First-principles data

| Formula | Symmetry | System | Functional | Strain along the (0001) plane normal [%] |
|---|---|---|---|---|
| rhombohedral Au1 Pt1 | R-3m | +0.8% biaxial strain in the (0001) plane | DFT (PBEsol) | -0.912 |
| rhombohedral Co1 Ni1 Si8 V2 | R3m | +2% biaxial strain in the (0001) plane | DFT (PBE) | -1.061 |
| hexagonal Se4 Ta1 W1 | P-6m2 | +1% biaxial strain in the (0001) plane | rev-vdW-DF2 | -0.373 |
| trigonal Al2 N1 P1 | P3m1 | +0.5% biaxial strain in the (0001) plane | DFT (PBEsol) | -0.254 |
| FePtAs | P-62m | -3.6% biaxial strain in the (0001) plane | DFT (PBE) | 7.901 |
| rhombohedral Bi2 Co1 Ge1 O6 | R3 | -0.75% biaxial strain in the (0001) plane | DFT-LDA | 0.873 |
| SnMoSe4 | P-6m2 | -1% biaxial strain in the (0001) plane | rev-vdW-DF2 | 1.086 |
| VNbCN | P3m1 | -1.5% biaxial strain in the (0001) plane | r2SCAN meta-GGA | 0.720 |
| W3MoSe4Te4 | P3m1 | -1% biaxial strain in the (0001) plane | rev-vdW-DF2 | 0.488 |
| CdCl2-type NiCl2 | - | -1% biaxial strain in the (0001) plane | PBE+D3(BJ) | 0.660 |
| trigonal Mo2 S3 Se5 W2 | P3m1 | -1.6% biaxial strain in the (0001) plane | PBE+D3(BJ) | 0.592 |
| rhombohedral Be1 Hg3 Mg3 S7 | R3m | +0.5% biaxial strain in the (0001) plane | DFT-LDA | -0.438 |
| rhombohedral Mn2 P1 Sb1 Se6 | R3 | +2.4% biaxial strain in the (0001) plane | rVV10 | -2.380 |
| rhombohedral Co1 Cu5 Sn6 | R-3 | +3% biaxial strain in the (0001) plane | DFT (PBE) | -2.106 |
| rhombohedral N5 Sc3 Y2 | R-3m | -0.5% biaxial strain in the (0001) plane | DFT-LDA | 0.254 |
| Ti8C5 | R-3m | +0.5% biaxial strain in the (0001) plane | DFT (PBEsol) | -0.279 |